Computed values

crystal	space group	case	measured	theory	remark	result
tetragonal Fe2BaAs2	I4/mmm	neutral Ba vacancy defect (VBa), 25 atoms per supercell, pure elements as reference	-	r2SCAN	doubtful: it includes the strain energy of another functional's geometry	defect formation enthalpy ΔHf 3.07 eV
6H-SiC	P63mc	neutral C-on-Si antisite (site 3 of 3), 48-atom cell	undoped SiC (6H, P63mc): band gap = 3.0 eV (300 K)	revPBE	-	theoretical largest energy gap near the Fermi level 1.961 eV; theoretical electronic gap between occupied and empty levels 1.961 eV
PtPdNi2SiGe3	Pm	-	-	PET-OMat-S (machine-learned potential)	-	atomic volume 14.8 Å3/atom
BN	Fmm2	2D sheet, thickness 1 layer	BN (cubic, F-43m): electron affinity = -0.3 eV	HSE06@PBE	-	electron affinity (EA) 0.99 eV
tetragonal ZrO2	-	-	band gap = 5.8 eV (tetragonal)	PBE0@PBE	-	theoretical E_gap 6.82 eV
TiSiC2	P3m1	substitutional P impurity at the C site (PC) (next to 1 Si and 3 Ti), biaxially strained by -1.5% in the ordered crystal's own (0001) plane, 1 out of 16	-	revTPSS	doubtful: the moment doesn't fit the electron count, so bands are partly filled on this k-mesh	net μ_spin per cell 0.703 μ_B; maximum local spin moment 0.084 μ_B
Sr2ZrMnO6	P4/mmm	-	-	LDA	-	maximum local spin moment 2.593 μ_B
GaAl4As4Sb	R3m	neutral Ga interstitial, 40-atom cell, from the pure elements	-	PET-MAD-S 1.6 (machine-learned potential)	-	defect formation enthalpy ΔHf 1.85 eV